First-principles data

DFT-PBE run on Li₃S₃Sb (space group R3c) finished: calculated minimum vertical gap between the valence and conduction bands = 2.54 eV